DFT results

1. MgRuO4, (001) slab, thickness ≈ 8 Å, indexed as {101} in the underlying tetragonal cell, S substituted for the outermost O: HSE03 (remark: doubtful: the cells may be in different spin or electronic states, so their differences needn't come from the stated change) net magnetization 0.33 μB per atom
2. Co7Pt6(10-11) slab [R-3m], 8.1 Å thick layer: PBEsol net magnetization 1.20 μB per atom
3. VMo2 [I4/mmm], (001) surface, 4.6 Å film: r2SCAN+SOC net magnetization 0.59 μB per atom
4. PuBr3-type NdBr3, ultrathin sheet, thickness of 2 layers: rVV10+SOC net magnetization 0.75 μB per atom
5. IrCo2Al(110) slab [P4/mmm], 3.7 Å thick layer: HSE06 net magnetization 1.18 μB per atom
6. Pu2BiSb [P4/mmm]: BEEF-vdW net magnetization 2.54 μB per atom
7. CrAu8Ag2(100) slab [P-1], 9.8 Å thick layer: rMS-RPBEl (remark: not the ground state) net magnetization 0.38 μB per atom
8. CrAl(110) slab [Imma], 11.0 Å thick layer: PBEsol (remark: doubtful) net magnetization 0.22 μB per atom
9. Co2Si3 [P-3m1], (0001) surface, 18.5 Å film: LDA net magnetization 0.05 μB per atom
10. CsGdTe4(100) slab [P4/nbm], 6.8 Å thick layer: PBEsol net magnetization 1.17 μB per atom
11. FeIr2Rh(110) slab [Pmm2], 6.5 Å thick layer: optB88-vdW (remark: not the ground state) net magnetization 0.66 μB per atom
12. TlCdCrCl6(11-20) slab [P312], 13.0 Å thick layer: optB88-vdW net magnetization 0.33 μB per atom
13. FeRhAl2 [P4/mmm]: PBEsol net magnetization 0.09 μB per atom
14. Fe3S [I-4]: PBEsol net magnetization 1.38 μB per atom
15. MnAuCuAl(110) slab [F-43m], 6.5 Å thick layer: LDA net magnetization 0.98 μB per atom
16. VCr2Pt8 [Immm], (001) surface, 11.5 Å film: r2SCAN+rVV10 net magnetization 0.63 μB per atom
17. TiFe2Rh [F-43m], (110) surface, 6.2 Å film: r2SCAN (remark: doubtful) net magnetization 1.18 μB per atom
18. CrAl12(001) slab [Im-3], 7.5 Å thick layer: rVV10 net magnetization 0.08 μB per atom
19. TiAgIn [C2/m]: LDA net magnetization 0.10 μB per atom
20. TiMnRh2(110) slab [P4/mmm], 8.7 Å thick layer: LDA net magnetization 1.07 μB per atom
21. VPt2S4Te2 [C2/m], ultrathin sheet, 1-layer slab: rVV10 (remark: doubtful) net magnetization 0.14 μB per atom
22. ScCoFeGe2(100) slab [I-4m2], 3.9 Å thick layer: HISS net magnetization 0.97 μB per atom
23. MnSnSe4 [P2/m], sheet, 1 layer: r2SCAN net magnetization 0.50 μB per atom
24. MnAu8Cu2(110) slab [C2/m], 7.7 Å thick layer: BEEF-vdW net magnetization 0.39 μB per atom
25. TiV3O6 [R3]: PBEsol net magnetization 0.36 μB per atom
26. BaCuCrTe3 [P21/m]: PBEsol+SOC net magnetization 0.50 μB per atom
27. Fe13SnGe2 [P4/mmm]: SCAN+rVV10 net magnetization 2.10 μB per atom
28. Co2Cu4Al [Cm]: r2SCAN net magnetization 0.49 μB per atom
29. Fe2Co3Ga [P-3m1]: LDA net magnetization 1.58 μB per atom
30. Mn4CuO8 [C2/m], (100) surface, 7.6 Å film: PBEsol net magnetization 0.99 μB per atom
31. CeRuAsO(100) slab [P4/nmm], 4.1 Å thick layer: r2SCAN net magnetization 0.26 μB per atom
32. Fe3Co4 [Fmmm]: PBEsol net magnetization 1.94 μB per atom